As measured, Sn1 Te1 (Fm-3m) has a density of 6.445 g/cm³ (single crystal, 300 K). As measured, Sn1 Te1 (phase not stated) has a band gap of 0.3 eV (4 K, approximate). As measured, Sn1 Te1 (rock-salt, Fm-3m) has a band gap of 0.3 eV (0 K, direct).
Task: estimate the HSEsol result for Sn1 Te1 (P6<sub>3</sub>mc, no. 186).
Answer: computed min. direct gap 0.66 eV, computed E<sub>g</sub> (with SOC) 0.00 eV, density 6.44 g/cm³ and decomposition energy (negative if stable) 21 meV per atom

As measured, HgTe (zincblende, F-43m) has a band gap of 0.0 eV (298 K, zero-gap, direct).
Q: What does HSE06 hybrid DFT give for cinnabar HgTe (P3121)?
A: The computed min. direct gap is 1.20 eV.